Computed values

- single-layer ZrSe$_2$ stacked on polar single-layer CuBiP$_2$Se$_6$, ZrSe$_2$ on the polar layer's Cu-free face, √3×√3 on 1×1 cells twisted by 30°, polar layer strained to fit with its dipole pointing away from the interface: r2SCAN+rVV10 (remark: not checked against measurements) energy of the ZrSe$_2$ valence-band top with respect to the polar layer's valence-band top 0.064 eV, valence-band maximum (VBM) energy of ZrSe$_2$ aligned to the vacuum beneath the polar layer -5.625 eV, conduction band edge difference (ZrSe$_2$ minus polar layer) -0.751 eV, conduction-band minimum (CBM) energy of ZrSe$_2$, with the vacuum level below the polar layer set to zero -4.774 eV